formula & space group & method & wavelength (dip in reflectance) [nm] & reflectance (dip in reflectance) [%] \\
\hline
ordered Hf$_{0.5}$Zr$_{0.5}$Fe & Fm$\bar{3}$m & r2SCAN & 450 & 50 \\